| crystal | symmetry | system | theory | remark | result |
|---|---|---|---|---|---|
| Si(111):H (1 H per top Si) + 0.9 HF/nm² | - | recoil ejection of F from the surface, kick along the outward normal to the F atom, which has 1 F-Si bond to the surface and is outermost, 1.15 nm² cell at 0 K | r²SCAN+rVV10 on r²SCAN geometries | the same calculation in r2SCAN missed its lab check on differences between elements' cohesive energies | frozen-atom removal energy (to take neutral F far away with every atom frozen) 5.87 eV |
| Cu (copper) | Fm3̄m, no. 225 | F–vacancy complex, F next to 12 Cu, including the vacancy's formation, F taken from HF with release of H2 | r²SCAN | not checked against measurements | solution energy (without zero-point energy) 2.09 eV |
| low-density amorphous InGaZnO₄ (4.75 g/cm³) | - | 96 O atoms, defect-free, quenched sample 6 | r²SCAN | such values missed their lab check; a learned potential made the glass | mean size of the quadrupole coupling C_Q of ¹⁷O (over all) 4.32 MHz; mean size of the quadrupole coupling C_Q of ¹⁷O (over the 70 bonded to 3 metals) 4.96 MHz; mean size of the quadrupole coupling C_Q of ¹⁷O (over the 26 bonded to 4 metals) 2.57 MHz |
| surface vacancy V_Si on Si/Ta-terminated TaSi₂(112̄0) (C40 structure) | - | ideal cut, lowest-energy termination | r²SCAN + transition-state theory with r²SCAN vibrations | this method missed its lab check on pure metals' adatoms; its lowest form is Si vacancy plus Si on Ta's site plus Ta on Si's site; this ideal face wouldn't be stable in equilibrium | log10 of the defect's own diffusion coefficient in cm²/s at 300 °C (along [001]) -18.2; log10 of the surface mass-transport diffusivity δD in cm³/s at 100 °C (along [001], stoichiometric crystal) -50.6; log10 of the surface mass-transport diffusivity δD in cm³/s at 300 °C (along [001], stoichiometric crystal) -35.8; log10 of the surface mass-transport diffusivity δD in cm³/s at 400 °C (along [001], stoichiometric crystal) -31.6 |
| beta-Si₃N₄ (0001) with 6.0 OH and 6.0 NH groups per nm² | - | reaction O-[C3H9Si]* + MoO2Cl2 → O-MoOCl2(O[C3H9Si])* at a full inhibitor layer of (dimethylamino)trimethylsilane (bound by SiMe3(NMe2) + H* → SiC3H9* + C2H7N; 2.0 per nm²), less one molecule per cell,, 1.50 nm² cell, gas at 10 Pa | transition-state theory on optB88-vdW//r²SCAN+rVV10 | not checked against measurements; an unconfirmed saddle; the slab has a lower form; with estimated vibrations | log10 of the net rate per site in s⁻¹, ignoring competing reactions (250 °C) -17.3; log10 of the net rate per site in s⁻¹, ignoring competing reactions (400 °C) -13.5; log10 of the net rate per site in s⁻¹, ignoring competing reactions (550 °C) -11.0 |
| gaseous VMe4⁺ | - | cation of: tetramethylvanadium | ωB97M-V//ωB97X-D3(BJ) | - | ground-state spin multiplicity 1 |
| structurally amorphous Ru₈₀Si₂₀ | - | melt-quenched | GGA-PBEsol | a learned potential made the glass | typical distance from Si to the nearest Si 3.37 Å; typical distance from Si to the nearest Ru 2.36 Å; typical distance from Ru to the nearest Ru 2.53 Å |
| H/Si(111) | - | reaction H* + H* → H2(g) (recombinative desorption) at two neighbouring top atoms (Si-H and Ge-H), 1.15 nm² cell | RPBE//r²SCAN+rVV10 | r2SCAN+rVV10 missed its lab check on barriers | activation barrier 1.95 eV; reverse barrier (from the adsorbed products) 0.13 eV; overall barrier (largest rise from any state to a later one, desorption included) 1.95 eV |
| ZnS (zinc sulfide) | F4̄3m, no. 216 | four-layer hexagonal inclusion on (111), both faces together | PBEsol on r²SCAN geometries | not checked against measurements | fault energy 26.4 mJ/m² |
| reaction ZrF(OH)₃(g) + e⁻ → ZrF(OH)₂⁺(g) + OH(g) + 2e⁻ | - | - | CCSD(T)//ωB97X-D3(BJ) | not checked against measurements | thermochemical threshold energy at 0 K 12.34 eV |
| amorphous In-Ga-Zn oxide (In:Ga:Zn = 5:1:6) | - | In atom (neighbours O at 2.04, 2.10, 2.13, 2.15 and 2.28 Å; nearest metal Zn at 2.91 Å; 2.52 Å from the defect) at interstitial H (charge 0; as H on metal; nearest metals Zn at 1.7 Å, In at 2.5 Å, Zn at 3.1 Å, In at 3.1 Å and In at 3.3 Å) | r²SCAN | a learned potential made the glass; the structure isn't a minimum in HSE06; this method's Ga and In couplings were 30 to 70% too small in two measured radicals; the isotropic part lacks core polarization; this form is never the stable one in HSE06 | isotropic ¹¹⁵In hyperfine coupling -97.0 MHz; principal ¹¹⁵In hyperfine value (smallest in size) -85.0 MHz; principal ¹¹⁵In hyperfine value (middle in size) -102 MHz; principal ¹¹⁵In hyperfine value (largest in size) -103 MHz |
| monoclinic hafnium oxide | - | point defect S_O, on the 4e site with 3 Hf + 1 O neighbours at a mean 2.19 Å | r²SCAN | - | distance from the S atom to its nearest neighbour, O (charge +6) 1.51 Å; displacement of the S atom from the lattice site (charge +6) 1.34 Å; distance from the S atom to its nearest neighbour, O (charge +4) 1.65 Å; displacement of the S atom from the lattice site (charge +4) 1.93 Å; distance from the S atom to its nearest neighbour, O (charge +2) 1.73 Å; displacement of the S atom from the lattice site (charge +2) 1.34 Å |